Simulation summary

- ZrCp(NMe2)3 adsorbed on bare W(110), coverage 0.88 per nm², intact: r²SCAN+rVV10 (remark: partly dissociated, with a bond stretched by over 18%) deformation energy of the adsorbate 6.02 eV, interaction energy between the deformed adsorbate and the deformed surface -10.57 eV